Within r2SCAN+rVV10, SiH₂Cl₂ adsorbed on the bare (110) facet of Mo (intact molecule, surface coverage 0.89 nm^-2) (remark: at best metastable, as a reacted form is lower in r2SCAN+rVV10) is found to have a shortest interfacial Si-Mo bond, adsorbate Si to substrate Mo of 2.49 Å, a shortest interfacial Cl-Mo bond, adsorbate Cl to substrate Mo of 2.59 Å, a shortest interfacial H-Mo bond, adsorbate H to substrate Mo of 1.82 Å, a maximum adsorption-induced Si–H bond length change of 0.246 Å and a maximum adsorption-induced Si–Cl bond length change of 0.218 Å.